At the vdW-DF2 level, ClF3 adsorbate on a distorted, bare cubic TaN(100) slab (coverage 0.65 per nm², reacted: split into Cl (on Ta) and 3 × F (on Ta), 3 Cl-F bonds opened) (remark: the thin slab distorts; the surface is metastable, as it has a lower form) shows a shortest bond length between an F atom of the adsorbate and an Ta atom of the surface of 1.93 Å.